{"formula": "Pd at the Σ7 (21-30)[0001] symmetric tilt grain boundary in hcp Ru", "case": "one solute atom per 0.61 nm²", "xc": "DFT (PBEsol)", "remark": "the same calculation in r2SCAN missed its lab check", "segregation energy from a substitutional site in bulk Ru (negative if bound) (most stable site) [eV]": -0.76}